DFT results

A neutral O interstitial (O_i) in Ta13W3 (Amm2) (32-atom host supercell) was studied in HSE06, where its mean density of states in a window of roughly ±0.4 eV centred on EF equals 0.819 states/eV per atom.